HISS run on N dangling bond (backed by two Si) with added H near the interface of SiO2 on Si3N4 (model 2), in the amorphous Si3N4, 1.2 Å away from interface 2 (remark: one site in one model; one charge is only metastable; the glass itself may hold the carrier; a lower structure may be missing; the same calculation in HSE06 missed its lab check) finished: transition level above valence band of amorphous Si3N4 (+2/0) = -0.26 eV